{"formula": "Σ5 (110)/(7-10)[001] asymmetric tilt grain boundary in bcc Fe", "xc": "r²SCAN", "remark": "not checked against measurements; r2SCAN probably overstates its magnetism", "work of separation per unit area [J/m^2]": 3.48}